Simulation summary

Within r²SCAN, a Zn atom (bonded to 5 O; 3.16 Å from the defect) at interstitial H (charge -1; as H on metal; nearest metals Zn at 1.7 Å, Ga at 1.8 Å, Zn at 2.7 Å, Ga at 2.9 Å and Zn at 3.0 Å) in amorphous-phase InGaZnO₄ (remark: not checked against measurements; a learned potential made the glass; usually not the lowest form at this charge; without the cell's charged background, about 0.2 eV higher per unit of positive charge; with the core hole its sign may differ) is found to have an initial-state ΔBE(Zn 1s) vs. the Zn mean in the defect-free film of -0.22 eV and an initial-state Zn 1s core-level shift (CLS) from the same atom's binding energy in the pristine structure of 0.01 eV.
Within r²SCAN, a Zn atom (bonded to 4 O; to 5 O without the defect; 2.25 Å from the defect) at an O vacancy (charge 0; the missing O was bonded to 1 In, 1 Ga and 2 Zn; nearest metals In at 1.5 Å, Zn at 2.2 Å, Zn at 2.3 Å, Ga at 2.7 Å and Zn at 3.5 Å) in amorphous In-Ga-Zn oxide (In:Ga:Zn = 1:1:2) (remark: not checked against measurements; a learned potential made the glass; with the core hole its sign may differ) is found to have an initial-state ΔBE(Zn 1s) vs. the Zn mean in the defect-free film of 0.14 eV and an initial-state Zn 1s core-level shift (CLS) from the same atom's binding energy in the pristine structure of -0.07 eV.